Computed values

At the optB88-vdW level, MoPt3Pd3(0001) (P63/m) (6.7 Å slab) shows an electron work function of 5.4 eV. At the DFT (PBEsol) level, the (101) surface of RaMnSbF (P4/nmm) (8.2 Å film) (remark: not the ground state) shows an electron work function of 2.1 eV.